Calculated properties

[DFT (PBEsol)] Co-Rh compound CoRh4 (I4/m): transverse speed of sound in a polycrystal = 3.586 km/s, elastic Debye temperature = 505.2 K